DFT results

formula & space group & functional & energy separation between the two highest valence bands [eV] \\
\hline
Y$_2$MoSiO$_8$ & I$\bar{4}$ & DFT (r2SCAN) & 0.00 \\